Task: estimate the r2SCAN+rVV10 result for a slab model of the orthorhombic Pca21 HfO2 (100) surface (free-standing, 6 cation layers) (c as the polar axis, biaxial strain of +1.5%, no adsorbates) (remark: not checked against measurements; it may have no barrier to the lower form; only metastable).
Answer: surface stress along the cell's 5.09 Å edge (positive if tensile) 1.39 N/m, surface stress perpendicular to the cell's 5.09 Å edge (positive if tensile) 1.19 N/m and magnitude of the shear surface stress along the cell's 5.09 Å edge 6.03 N/m